- SiO2(101) (α-cristobalite, 4.9 single silanols/nm²), band of the bend of OH bonded to Hf and Si (the higher in wavenumber of 2 such; one mode per cell) at the reacting site after the step B-O-H* + Hf(NMe2)4 → B-O-Hf(NMe2)3* + HNMe2 (earlier: BCl3 binds at O-H and loses Cl as HCl, then H2O replaces the grafted group's Cl with OH, releasing HCl (twice)), simulation cell of 1.6 nm²: r²SCAN+rVV10 (remark: such values missed their lab check in r2SCAN+rVV10; the product may have lower forms) harmonic frequency 938 cm^-1